Calculated properties

## β-quartz GeO2 (P6222)
rigid-ion Morse (force field) results
energy per atom referenced to the Fd-3m structure: -24.73 meV/atom

## InBAs2 (P-4m2)
GGA-PBE results
bulk modulus B_0: 74 GPa

## Cs2 F6 Pd1 (Fm-3m, #225)
r²SCAN results
remark: without LO-TO splitting
top zone-centre optical mode: 588 cm-1

## scrutinyite (PbO2), ε_biax = +2% in the (100) plane
GGA-PBEsol results
E_strain: 2.884 meV/atom
average in-plane stress (σ_xx + σ_yy)/2 (tensile > 0): 1.868 GPa